First-principles data

β2 phase of the otherwise clean GaAs(001)-(2×4) surface, reaction C2H5* → C2H5(g) (desorption of a radical) at a surface Ga atom at the trench's edge, a neighbouring As bears nothing, 2.55 nm² cell
functional: rev-vdW-DF2//r²SCAN+rVV10
remark: not checked against measurements
energy change on desorption: 1.44 eV

stepped 4H-SiC(0001) surface with bilayer steps, H-terminated except at the reaction site, reaction SiH3* → SiH3(g) (desorption of a radical) at a surface C atom at a step's edge, a neighbouring C bears H, 2.62 nm² cell
functional: RPBE//r²SCAN+rVV10
remark: not checked against measurements
energy change on desorption: 2.70 eV